Q: What does r2SCAN+rVV10 give for an isolated slab with 6 metal-atom layers built from bulk ferroelectric Pca21 ZrO₂ in the (100) orientation (polar axis c, with 2 HF taken up on each face per 26 Å² cell) (remark: not checked against measurements)?
A: The mean QTAIM charge of the cations in cation plane 1 from the surface (top and bottom averaged) is 2.73 e, the mean QTAIM charge of the cations in cation plane 2 from the surface (top and bottom averaged) is 2.68 e and the mean QTAIM charge of the cations in cation plane 3 from the surface (top and bottom averaged) is 2.68 e.

Task: estimate the PBEsol + Landauer transport result for asymmetric CSL boundary of fcc Rh with an O interstitial, Σ75, 52.2°, (3 4̄ 0)/(2 1̄1 10) (site ranked 3 of 164 from the most stable by a learned potential, 0.92 solute atoms per nm²) (remark: the same calculation in r2SCAN missed its lab check on pure metals' clean boundaries).
Answer: excess specific resistance relative to the clean boundary -0.002 fΩ m², RA 0.421 fΩ m², electron reflection coefficient R (mean), (3 4̄ 0) side incidence 49.6 %, electron reflection coefficient R (mean), (2 1̄1 10) side incidence 49.1 % and Landauer–Büttiker conductance per unit area 1.172 ×10¹⁵ S/m²